Calculated properties

When Rb3CoRh2Se6 [C2/m] is calculated with DFT (r2SCAN), the n-type DOS effective mass is 1.4 m₀, the conduction-band effective DOS at 300 K is 4e+19 per cm³, the ΔE to next CB is 0.22 eV, the hole eff. mass is 1.5 m₀, the hole DOS effective mass is 6.1 m₀ and the N_V (300 K) is 3.8e+20 per cm³.